Computed values

With PET-OMat-S (machine-learned potential), we obtain for MgNb2Ir3 (P4/mmm) an average volume per atom of 16 Å^3/atom.
With PET-OMat-S (machine-learned potential), we obtain for Y₃PTe₂ (P-3m1) an average volume per atom of 27 Å^3/atom.
Calculations on NbRuMo₂ (Imm2) with HSE12s yield an average volume per atom of 15 Å^3/atom.
With r2SCAN meta-GGA, we obtain for CsRbTeSe (P3m1) an average volume per atom of 47 Å^3/atom.
Calculations on AlB2P3 (P3m1) (-0.75% uniaxial strain along [0001]) with PBEsol+D3(BJ) yield an average volume per atom of 14 Å^3/atom.
With DFT (PBEsol), we obtain for B₄P₂AsSb (P-4m2) an average volume per atom of 13 Å^3/atom.
Calculations on ZrRuIr6 (P4/mmm) with DFT (PBEsol) yield an average volume per atom of 15 Å^3/atom.
Calculations on ZrNiAuAl (P-6m2) with EAM (force field) yield an average volume per atom of 18 Å^3/atom.
Calculations on Cs₂CaI₄ (I4/mmm) with vdW-DF3-opt2 yield an average volume per atom of 49 Å^3/atom.
Calculations on KCd₂GaSe₄ (I-4) with DFT (PBEsol) yield an average volume per atom of 30 Å^3/atom.
Calculations on InP₂O₄Br (P4/mmm) with r²SCAN+D4 yield an average volume per atom of 13 Å^3/atom.
With HSE06 hybrid DFT, we obtain for LaZnAl (P-6m2) an average volume per atom of 24 Å^3/atom.
With r2SCAN meta-GGA, we obtain for PtZn₂Si (P6₃/mmc) an average volume per atom of 15 Å^3/atom.
With PBEsol+SOC, we obtain for SbRh₃ (Pm-3m) (+1.2% biaxial strain in the (001) plane) an average volume per atom of 15 Å^3/atom.
With DFT-LDA, we obtain for In₃Ga₂Al₂Sb₇ (R3m) an average volume per atom of 31 Å^3/atom.
With AM05, we obtain for HfPt₂O₆ (P-31m) an average volume per atom of 11 Å^3/atom.